Formula, Space group, Functional, Remark, Result
KMgAgTe₂, No. 119, TASK, doubtful, hole conductivity effective mass (directional harmonic mean) 0.793 m_0
Rb₂Sn₂SbBi, No. 8, HISS, -, average volume per atom 39.6 A^3/atom